| formula | symmetry | system | functional | remark | result |
|---|---|---|---|---|---|
| (101) surface of α-cristobalite SiO2 with 4.9 Q³ silanols/nm² | - | band of the antisymmetric Si-O stretch of O bonded to two Si (one mode per cell) at the reacting site before the step O-SiMe3* + ZrCp(NMe2)3 → O-Zr(C5H5)(NMe2)2* + SiMe3(NMe2) (earlier: SiMe3(NMe2) binds at O-H and loses NMe2 as HNMe2), slab model with a cell area of 1.6 nm² | PBEsol | - | average length of the bonds undergoing the stretching vibration 1.637 Å |
| V_N–Cl complex near the Si(001)/Si3N4 interface | - | located in Si, interface 1 at a distance of 0.1 Å | TASK | one site in one model; shallow levels aren't counted; the defect moves or rebonds away from this site; includes a wider rearrangement of the stack | Fermi-level-independent charge state within the band gap of Si 0.00 e |
| a-In–Ga–Zn–O with cation ratio In:Ga:Zn = 2:3:1 | - | In atom (neighbours O at 2.05, 2.10, 2.14, 2.40 and 2.49 Å; nearest metal Ga at 3.15 Å; 2.13 Å from the defect) at an O vacancy holding one H (charge 0; as H on metal; the missing O was bonded to 2 In and 2 Ga; nearest metals Ga at 2.0 Å, In at 2.1 Å, Ga at 2.2 Å, In at 2.2 Å and Zn at 3.4 Å) | LAK on r2SCAN geometries | a learned potential made the glass; it may ionize in a larger cell; this form is never the stable one in HSE06 | s-like net spin within the atom's PAW radius 0.021 electrons; spin-up minus spin-down p occupancy of the atom's PAW sphere 0.008 electrons; d-orbital spin population in the atom's PAW sphere 0.003 electrons |
| dimolybdenum carbide | Pbcn | vacancy-assisted Os migration, substituting for Mo, with an Mo vacancy partner, cell setting a < c < b | optB86b-vdW on r2SCAN geometries | the same calculation in r2SCAN missed its lab check | diffusion activation energy at constant vacancy concentration 2.41 eV |
| single Ta adatom at an A step (with a square microfacet) of Pt(111) | - | - | transition-state theory on PBEsol | the same calculation in r2SCAN+rVV10 missed its lab check on barriers; the adatom is metastable, as it's lower once it enters or rearranges the surface | edge-diffusion jump rate per path along the base of the step at 25 °C 3.4e-06 s⁻¹; edge-diffusion jump rate per path along the base of the step at 100 °C 0.014 s⁻¹; edge-diffusion jump rate per path along the base of the step at 250 °C 190 s⁻¹; edge-diffusion jump rate per path along the base of the step at 400 °C 37000 s⁻¹ |
| adsorbate-free Ta(110) | - | O atom (bonded to C, and to 3 Ta of the surface) of intact adsorbed acetylacetone (enol), areal coverage of 0.81 per square nanometer | RPBE ΔSCF on r2SCAN+rVV10 geometries | not checked against measurements | core-level O 1s binding-energy shift (relative to O bonded to C in gaseous Hacac, after adding the adsorbate-free surface's work function) -0.50 eV |
| rock-salt magnesium oxide | - | Mn_Mg, charge q = 0, 2S = 5 | PBEsol (partly with r2SCAN force constants) + T-matrix | not checked against measurements; leaves out scattering by the defect's spin or reorientation | lowest frequency of resonant phonon scattering, identified from phase shifts, sharp or broad 5.6 THz |
| molybdenum phosphide | P-6m2 | freestanding 3.02-nm-thick (0001)-oriented thin film, thickness 19 atomic layers, two Mo-terminated surfaces, plus an ordered top-side H adlayer, areal density 5.5 at./nm² | RPBE on rescaled r2SCAN geometries | this method missed its lab check on elements' work functions | mean work function φ (upper and lower surfaces) 3.98 eV |